First-principles data

Calculations on rock-salt GdN(110) surface (film thickness 5.2 Å) with PBEsol yield a mean distance to the nearest neighbour of 2.373 Å, a distance between the film's outermost nuclei of 3.317 Å and a shortest distance between two atoms of 2.341 Å.

With PBEsol, we obtain for thortveitite-type Y2Si2O7(110) surface (film thickness 5.4 Å) a computed smallest direct gap of 3.793 eV.

Calculations on the bismuth iron oxide BiFeO3 [R3c, no. 161] with PBEsol (remark: not the ground state) yield a density of states within about 0.2 eV of the Fermi level of 0.587 states/eV per atom, a spin polarisation near the Fermi level of -63.68 % and a largest spin moment on one atom of 2.598 μB. As measured, it has an ordered moment of 3.75 μB (R3c, for Fe).

With LDA, we obtain for intermetallic Fe2CoNi(110) surface [P4/mmm, no. 123] (film thickness 6.2 Å) a work function of 4.93 eV.

With PW91, we obtain for rock-salt MgS(001) surface (film thickness 15.7 Å) an electron affinity of 2.75 eV.

With PBEsol, we obtain for Ge_Si^0 (site 2 of 5) in ordered Ge0.375Si0.625 [Cm, no. 8] (32-atom cell, Si-rich growth conditions) a defect formation energy of -0.05 eV.

With LDA, we obtain for Na4MgTe2Cl2 [I4/mmm, no. 139] a hole mass (harmonic mean over directions) of 0.526 m_e, a shear modulus (Hill average) of 17.57 GPa, a Young's modulus (Hill average) of 44.71 GPa, an elastic constant C11 of 63.69 GPa and an elastic constant C12 of 22.63 GPa.

With PBEsol, we obtain for ordered Hf0.5Zr0.5Si [Pmn21, no. 31] a density of states within about 0.2 eV of the Fermi level of 0.246 states/eV per atom.